Computed values

1. stibnite diantimony trisulfide in Pnma, substitutional Te on the S site (Te_S), at the 4c position, 3 × Sb at ⟨d⟩ = 2.63 Å: HSE06 hybrid DFT (remark: this charge state isn't settled) nearest-neighbor Te-S distance (charge state +2) 2.46 Å, Te displacement from the ideal lattice site, charge state +2 0.56 Å, nearest-neighbor Te-Sb distance (charge state 0) 2.81 Å, Te displacement from the ideal lattice site, charge state 0 0.31 Å, nearest-neighbor Te-Sb distance (charge state -2) 2.84 Å, Te displacement from the ideal lattice site, charge state -2 0.34 Å